First-principles data

Ge-centred dangling bond with Si₂Ge back-bonds near the SiO$_{2}$/Si$_{0.75}$Ge$_{0.25}$(001) interface with Si$_{0.75}$Ge$_{0.25}$ at its own relaxed lattice constant, 0.9 Å into the Si0.75Ge0.25 from interface 1; HSE06 hybrid DFT (remark: one site in one model; this method failed its lab check on Si and SiC); Fermi level position above the Si$_{0.75}$Ge$_{0.25}$ VBM where the stable charge state changes between 0 and -1: 0.48 eV; distance below the Si$_{0.75}$Ge$_{0.25}$ CBM of the Fermi level at which charge states 0 and -1 have equal formation energy: 0.53 eV; Fermi level above the amorphous SiO$_{2}$ VBM at which charge states 0 and -1 have equal formation energy: 4.64 eV; (0/-1) charge transition level below the CBM of amorphous SiO$_{2}$: 2.83 eV
COOH* on mixed Ru/Si-terminated RuSi(110) (CsCl structure); optB88-vdW//rev-vdW-DF2 (remark: the same calculation in rev-vdW-DF2 missed its lab check); formation energy referenced to gas-phase H$_{2}$O, CH$_{4}$ and H$_{2}$: 1.37 eV
ScAl7N8 (Cm), Ga on Sc's site, an ordered alloy; HSE06 hybrid DFT (remark: this charge state isn't settled); shortest Ga–N separation, defect charge +1: 1.93 angstrom; Ga dopant offset from the lattice site at q = +1: 0.06 angstrom; shortest Ga–N separation, defect charge 0: 1.93 angstrom; Ga dopant offset from the lattice site at q = 0: 0.06 angstrom
gallium atom replacing tin in a free-standing 1T-SnSe$_{2}$ monolayer; r²SCAN+rVV10+SOC (remark: one charge is never the lowest in HSE06 (negative U); such values missed their lab check); (+/0) CTL above the VBM: 0.46 eV; (+/0) CTL below the CBM: 0.62 eV; (+1/0) transition level referenced to vacuum: -5.84 eV; (0/-) CTL above the VBM: 0.37 eV; (0/-) CTL below the CBM: 0.70 eV; (0/-1) transition level referenced to vacuum: -5.92 eV
thermal ALD of PtSi on Si-terminated PtSi(011) (axes b < a < c) from Pt(CH2CHCH2)2, then SiH3N(CH3)2, doses: 10 Pa for 2 s then 100 Pa for 10 s, with 5 s purges; a mean-field microkinetic model on rev-vdW-DF2 (worse than guessing on published processes) (remark: this model missed its lab check; growth from the precursor alone may be false; the model has no sink for the precursor's carbon, so any that stays limits growth; saturation is unsure, as dense layers rebuild the surface; no growth of PtSi, with solid C favoured; that may be false, as this functional puts deposition too far uphill; a gap in growth may be false, as a full layer can jam in the model); net areal density of Pt atoms added per cycle at 300 °C: 0.00 atoms/nm²; net areal density of Si atoms added per cycle at 300 °C: 0.00 atoms/nm²; net areal density of Pt atoms added per cycle at 400 °C: 0.061 atoms/nm²; net areal density of Si atoms added per cycle at 400 °C: 0.061 atoms/nm²
cyclo[C(C(CH2)2)CHCHC(CH3)CHCH] adsorbed on Ru(10-15); RPBE//rev-vdW-DF2 (remark: the same calculation in rev-vdW-DF2 missed its lab check); formation energy referenced to gas-phase CH$_{4}$ and H$_{2}$: 10.14 eV
InGaZnO$_{4}$ in a low-density amorphous state at 4.75 g/cm³, O atom (bonded to 2 In and 1 Ga; 3.24 Å from the defect) at interstitial H (charge -1; as a hydroxyl; nearest metals Zn at 2.6 Å, In at 2.7 Å, Ga at 2.7 Å, Zn at 2.8 Å and Ga at 2.9 Å); r2SCAN meta-GGA (remark: not checked against measurements; a learned potential made the glass; metals trap two of the electrons, and in HSE06 such forms are almost never as stable as charge +1; includes a lasting rearrangement of the glass; without the cell's charged background, about 0.2 eV higher per unit of positive charge; with the core hole its sign may differ); initial-state O 1s core-level shift (CLS) from the mean O binding energy in the defect-free film: 0.05 eV; initial-state O 1s core-level shift (CLS) from the same atom's binding energy in the pristine structure: -0.73 eV
elemental silicon-I, Ga$_{\mathrm{Si}}$-Zn$_{\mathrm{Si}}$ associate, charge 0, spin 1/2, about Cs symmetry, nucleus: Si with 4 Si at 2.35 to 2.36 Å, 2.35 Å from the atom with the most spin, mean of 2 alike; HSE06 hybrid DFT (remark: probably depends on the cell's size; the isotropic part lacks core polarization); ²⁹Si isotropic hyperfine coupling constant: -1.09 MHz; ²⁹Si anisotropic hyperfine parameter b (with A∥ = a + 2b): -4.27 MHz
gaseous CoMe(CO)3, name: tricarbonyl(methyl)cobalt; ωB97M-V//ωB97X-D3(BJ) (remark: a ground state's spin is unsure); energy change of the cation on relaxation from the neutral geometry: -0.43 eV; ΔE for anion relaxation from the neutral equilibrium structure: -0.60 eV
vacant O site in amorphous In–Ga–Zn oxide (In:Ga:Zn = 4:1:1), mean over sites; DD-PBE0 (remark: a learned potential made the glass; not checked against measurements); minimum activation energy for a single vacancy jump, charge state +2: 0.59 eV
pristine TiN(100) compared to amorphous Si$_{3}$N$_{4}$ bearing NH$_{2}$ (4.3 nm⁻²) and NH (4.3 nm⁻²), initial uptake of (2,4-dimethylpentadienyl)(ethylcyclopentadienyl)ruthenium after the inhibitor butanethiol (100 Pa; a full layer wherever it stays), precursor at 10 Pa; transition-state theory on rev-vdW-DF2//r²SCAN+rVV10 (no better than guessing on published processes) (remark: this method missed its lab check on sticking probabilities; first steps on ideal surfaces, not a film's selectivity; one patch of a glass that a learned potential made; the limits are for a further step that takes 1 s or no time; the slab has a lower form; this approach missed its lab check on selectivity; uptake on Si3N4 may be too low; uptake on TiN(100) is rough); lower end of the estimated range of log10 of the TiN(100) versus Si$_{3}$N$_{4}$ uptake-rate ratio at 150 °C: -85.5; upper estimate of the log10 relative uptake rate, TiN (100) versus Si$_{3}$N$_{4}$, at 150 °C: -78.3
monoclinic HfO$_{2}$($\bar{1}$11) hydroxylated to 2.3 bridged and 2.3 terminal OH groups/nm², surface O atom (bonded to 3 Hf, and to Hf of the adsorbate; 1.0 Å below the adsorbate-free surface's top heavy atom) beside the adsorbed product of the step O-H* + HfI4 → O-HfI3* + HI, coverage 0.76 per nm²; r²SCAN on r²SCAN+rVV10 geometries (remark: the product may have lower forms); Bader charge on O in the ground state: -1.34 e; final-state Bader charge of O, including the core-hole charge: -0.83 e
wurtzite AlN with Ga on 16.7% of the cation sites and La on 16.7% of the cation sites, stress-free, one quasi-random Al32Ga8La8N48 cell; GGA-PBEsol (remark: the same calculation in r2SCAN+rVV10 missed its lab check); basal-plane high-frequency permittivity ε$_{∞}$,11, 3 ∥ c: 5.91; ε$_{∞}$,∥: 5.97
isolated neutral Sb–Ba diatomic system, lowest electronic state found, relative to the separate atoms; scalar-relativistic LDA (remark: not checked against measurements); energy relative to the separated atoms at R = 2.4 Å: -0.872 eV; energy relative to the separated atoms at R = 2.6 Å: -1.872 eV
elementary step WO(C$_{2}$H$_{4}$)F$_{3}$* + * → WOF$_{3}$* + C$_{2}$H$_{4}$* on W(110); harmonic transition-state theory on RPBE//rev-vdW-DF2; log10(k$_{f}$/s⁻¹) at 200 °C: 9.0; log10(k$_{f}$/s⁻¹) at 300 °C: 9.8; log10(k$_{f}$/s⁻¹) at 400 °C: 10.4; log10 of the site-normalized backward rate constant in s⁻¹ at unit coverages, 300 °C: 1.2
gas-phase ion-pair formation e⁻ + RuMeF2 → RuMeF⁺ + F⁻ + e⁻; B2GP-PLYP-D3(BJ)//ωB97X-D3(BJ) (remark: not checked against measurements); thermodynamic threshold (T = 0 K): 9.82 eV
gaseous SnMe2(NMe2)⁻, singlet, anion of: (dimethylamido)dimethyltin; ωB97X-D3(BJ); Hirshfeld atomic charge of Sn: 0.03 e; lowest net Hirshfeld charge of an individual CH₃ ligand: -0.31 e; maximum Hirshfeld charge on a single methyl ligand: -0.30 e; q$_{Hirshfeld}$(NMe2): -0.43 e
isolated neutral Si–Sr diatomic system, lowest electronic state found, head-on collision, by centre-of-mass energy; scalar-relativistic Hartree-Fock (remark: not checked against measurements); internuclear separation at closest approach for E = 1 eV: 2.284 angstrom; internuclear separation at closest approach for E = 3 eV: 2.093 angstrom; internuclear separation at closest approach for E = 10 eV: 1.693 angstrom; internuclear separation at closest approach for E = 30 eV: 1.363 angstrom; internuclear separation at closest approach for E = 100 eV: 1.047 angstrom; internuclear separation at closest approach for E = 300 eV: 0.753 angstrom
α-aluminum(III) oxide, N$_{\mathrm{O}}$-V$_{\mathrm{O}}$ associate, charge 0, spin 1/2, about C1 symmetry, nucleus: N with 4 Al at 1.83 to 1.88 Å, part of the defect, 4.12 Å from the atom with the most spin; HSE06 hybrid DFT; isotropic ¹⁴N hfcc: 12.3 MHz; b(¹⁴N) in A∥ = a + 2b: 3.17 MHz; ¹⁴N quadrupole coupling constant e²qQ/h: 1.26 MHz; asymmetry parameter η: 0.86; N↑ − N↓ in the atom's Voronoi cell: 0.063 electrons; PAW-sphere s spin population of the atom: 0.005 electrons
one manganese atom on an unsupported 1T-phase TiS$_{2}$ monolayer with one sulfur vacancy on the upper side; RPBE on r²SCAN+rVV10 geometries (remark: the same calculation in r2SCAN+rVV10 missed its lab check; a site away from the opening is lower); −ΔE$_{ads}$ at the most stable site, relative to the free atom: 2.85 eV; most favourable site energy, adatom on the perfect sheet taken as zero: 0.17 eV
vapor-phase elimination of atomic I from SiFClI to give SiFCl; CCSD(T)//ωB97X-D3(BJ) (remark: not checked against measurements); BDE(0 K): 1.20 eV
(001)Si/SiO$_{2}$ structure (model no. 3), Si atom (bonded to 3 Si at 2.35 to 2.39 Å; 3.7 Å from the defect's centre; 8.9 Å into the Si from the interface) at a Si vacancy (charge -2; 8.8 Å into the Si from the interface) in a stack; HSE06 ΔSCF (remark: atoms' shifts narrowly missed their lab check; one small model of the interface; the carrier is trapped on other atoms nearby; the frozen core made Si's shifts 12% too large in test molecules; not converged with the cell's size); ΔBE(Si 2p) vs. the interior mean of defect-free Si: -1.37 eV
alpha-quartz silicon(IV) oxide, V$_{\mathrm{O}}$, net spin 0 μB at charge +2 and 1 μB at charge +1; DD-r²SCAN (remark: one charge is never the lowest (negative U)); (2+/+) CTL above the VBM: 4.93 eV; (2+/+) CTL below the CBM: 5.65 eV
SiH2N(C(CH3)(NCH(CH3)2))(CH(CH3)2) adsorbed on Co/Si-terminated CoSi2(110); rev-vdW-DF2 (remark: this method missed its lab check); formation energy with CH$_{4}$(g), NH$_{3}$(g), SiH$_{4}$(g) and H$_{2}$(g) as reference species: 4.52 eV
gaseous PS2, name: phosphorus disulfide; ωB97X-D3(BJ); harm. freq. (mode 1/3, ascending): 237 cm^-1; harm. freq. (mode 2/3, ascending): 612 cm^-1; harm. freq. (mode 3/3, ascending): 812 cm^-1
third activated complex of the reaction in which HF splits the germanium–oxygen bond of GeCl$_{2}$(OH)-OGeH$_{3}$ (a cluster mimicking GeO$_{2}$) in aqueous solution, 3 further explicit waters, etchant at 1 mol/L, associative path; at this point: Ge-O breaks; B3LYP-D4/C-PCM (remark: the vibrations don't confirm a saddle); interatomic distance r(Ge-O) for the bond to the departing group: 3.445 angstrom; magnitude of the imaginary vibrational frequency: 7 cm^-1
polar Pca2₁ phase of HfO$_{2}$ with 3.12 cat.% Sr and compensating vacancies on 1.56% of O sites, (111) film at -1% biaxial strain, one quasi-random Hf31SrO63 cell, lowest unconstrained path found for polarization reversal in 32 formula units; HSE06 on r²SCAN+rVV10 geometries (remark: not checked against measurements); ferroelectric switching barrier: 36.6 meV per formula unit
Al in place of one Sc atom 0.2 Å below the Al/Sc-terminated Al3Sc(111) surface; rev-vdW-DF2 (remark: this method missed its lab check on pure metals); substitution energy E$_{sub}$ (Al on the Sc site, elemental solid reference states): 1.74 eV; ΔE$_{seg}$ (this site minus the equivalent site at 4.9 Å depth): -0.90 eV
surface-bound CH$_{4}$ on aluminum-terminated Al$_{3}$Ti(110); detailed balance with unit sticking on optB88-vdW//rev-vdW-DF2 (remark: the same calculation in rev-vdW-DF2 missed its lab check on binding energies); log10 of the desorption rate constant in s⁻¹ at 200 °C: 11.2; log10 of the desorption rate constant in s⁻¹ at 300 °C: 11.3; log10 of the desorption rate constant in s⁻¹ at 400 °C: 11.3
amorphous Ga-Zn oxide (Ga:Zn = 5:1), Zn atom (bonded to 4 O; to 5 O without the defect; 2.31 Å from the defect) at an O vacancy holding one H (charge +1; as H on metal; the missing O was bonded to 2 Ga and 2 Zn; nearest metals Ga at 1.9 Å, Zn at 2.0 Å, Zn at 2.3 Å, Ga at 2.4 Å and Ga at 3.2 Å); LAK on r²SCAN geometries (remark: such values missed their lab check; a learned potential made the glass); ⁶⁷Zn quadrupolar coupling constant C_Q: 14.0 MHz
rutile TiO2 (P42/mnm), Cu on Ti's site, charge 0, spin 3/2, about C1 symmetry, nucleus: O with 3 Ti at 1.91 to 2.00 Å, 3.54 Å from the atom with the most spin, mean of 2 alike; PBEsol on HSE06 geometries (remark: a lower, rearranged state exists); ¹⁷O Fermi contact term: -1.21 MHz; anisotropic part b of the ¹⁷O hyperfine interaction (A∥ = a$_{iso}$ + 2b): -2.05 MHz; ¹⁷O quadrupole coupling constant: 0.96 MHz; N↑ − N↓ in the atom's Voronoi cell: 0.041 electrons
a-InGaZnO (In:Ga:Zn = 1:4:1), O atom (neighbours Ga at 1.83 Å (which has 4 O), Ga at 1.87 Å (4 O), Ga at 2.02 Å (6 O); 3.39 Å from the defect) at an O vacancy (charge +2; the missing O was bonded to 1 In and 2 Ga; nearest metals Ga at 2.6 Å, In at 2.7 Å, Ga at 3.1 Å, Ga at 3.3 Å and Zn at 3.4 Å); r²SCAN ΔSCF (remark: not checked against measurements; a learned potential made the glass; includes a lasting rearrangement of the glass; without the cell's charged background, about 0.2 eV higher per unit of positive charge); O 1s core-level shift (CLS) from the mean O binding energy in the pristine film: 0.17 eV